Formula	Space group	Functional	Volume [Å3/atom]
Sr2TeF2	I4/mmm	DFT-r2SCAN	23
Al₃AsSe₃	Cm	r2SCAN+rVV10	24